| Compound | Symmetry | Theory | Absorption of a small sphere in water (400 to 700 nm) [μm²/μm³] | Absorption of a small sphere in water (700 to 1350 nm) [μm²/μm³] |
|---|---|---|---|---|
| Au2Ga2Bi | I4/mmm | r²SCAN | 9.6 | 2.6 |
| HfTi2Ga4 | I4/mmm | r²SCAN | 13 | 5.8 |